Calculated properties

We ran PET-OMat-S (machine-learned potential) on As5 P3 Zr4 in #6 and found that its G_VRH is 71.34 GPa, its Hill-averaged Young's modulus is 177.2 GPa, its highest phonon frequency at q = 0 for the cell used in the calculation is 321.9 cm⁻¹ and its E_mix (ref. ZrAs2 and ZrP2, both Pnma) is 11.91 meV/atom.
We ran PBE on a sheet of HfSnS2SeTe (remark: doubtful) and found that its workfunction is 5.23 eV.
When the (010) facet of Hf1 N3 Zr2 in #12 (14.4 Å thick film) is calculated with PBEsol, the DOS near EF (about ±0.2 eV) is 0.352 states/eV per atom.
When a carbon-on-nitrogen substitution (C_N) in hexagonal antiperovskite NaBa3N (1 out of 6) is calculated with PBE+D3(BJ) (remark: doubtful: it includes the strain energy of another functional's geometry), the substitution energy E_sub is 2.72 eV.
We ran PBE on a neutral lithium interstitial defect (Li_i) in Al1 As3 Ga1 In1 in #44 (supercell of 30 atoms) and found that its maximum host-atom displacement Δr_max is 0.072 Å.
We ran revPBE on a neutral barium vacancy defect (v_Ba) (6-fold site) in Ba3 Mo1 O8 Ti1 in #160 (26-atom host supercell, chemical potentials taken from the elemental phases) (remark: doubtful: it includes the strain energy of another functional's geometry) and found that its defect formation enthalpy ΔHf is 8.66 eV.
When Bi substituting for Se in a sheet of WSe2 (under +1% of biaxial strain in its plane, 1 in 24) is calculated with PBE (remark: doubtful), the workfunction is 4.96 eV.
When Au1 Li1 Sn2 in #164 is calculated with PET-OMat-S (machine-learned potential) (remark: without LO-TO splitting), the highest Γ-point phonon frequency is 353 cm⁻¹.
When a neutral phosphorus-on-gallium antisite (P_Ga) (next to 3 As and 1 P) in Al1 As2 Ga3 P2 in #160 (32-atom host supercell, chemical potentials taken from the elemental phases) is calculated with PBEsol+D3(BJ) (remark: doubtful: it includes the strain energy of another functional's geometry), the defect formation enthalpy ΔHf is 2.39 eV.
We ran PBE+D3 on Se substituting for N (next to 1 Si) in ZnSiN2 in R3m (under -1.2% of biaxial strain in the (0001) plane (on the ordered crystal's own axes), 1 in 14) and found that its calculated maximum gap around the Fermi energy is 0.390 eV and its calculated HOMO-LUMO energy gap ΔEHL is 0.000 eV.
We ran PBEsol on the (100) facet of In1 N4 Sc2 Y1 in #119 (6.9 Å thick film) and found that its surface energy is 1.08 J/m2.
We ran PBE on a hafnium-on-niobium substitution (Hf_Nb) in Nb1 O5 V1 in #1 (1 out of 4) (remark: doubtful) and found that its net spin magnetic moment per cell is 0.361 μB and its highest spin magnetic moment among all atomic sites is 0.076 μB.
We ran r2SCAN on a freestanding sheet of Al4 In2 Se3 Te3 and found that its ΔEf is -0.60 eV/atom.
We ran r²SCAN+D3(BJ) on a neutral native selenium interstitial (Se_i) in 2H-niobium diselenide (supercell of 24 atoms) and found that its maximum host-atom displacement Δr_max is 0.184 Å.
When the (11-20) facet of cesium dichloroiodide (CsICl2) in #166 (12.0 Å thick film) is calculated with MACE-MPA-0 (machine-learned potential), the surface energy is 0.06 J/m2.
We ran HSE03 on a freestanding sheet of 1T-tin diselenide in #164 (2L) and found that its calculated band gap is 1.12 eV. In the lab, bulk SnSe2 (CdI2 type, P-3m1) shows a band gap of 0.97 eV (single crystal, 300 K, indirect, forbidden transitions, optical absorption edge).